{"compound": "hydroxylated (-111) face of monoclinic-phase ZrO2 bearing 4.5 bridging OH groups per square nanometer", "system": "surface Zr atom (bonded to 6 O, and to N of the adsorbate; 1.2 Å below the adsorbate-free surface's top heavy atom) beside the adsorbed product of the step O-Zr(C5H5)(NMe2)2* → O-Zr(C5H5)(NMeCH2)* + HNMe2 (earlier: ZrCp(NMe2)3 binds at O-H and loses NMe2 as HNMe2), coverage 0.75 per nm²", "method": "r2SCAN on r2SCAN+rVV10 geometries", "remark": "the product may have lower forms", "Bader charge of Zr (ground state) [e]": 2.65}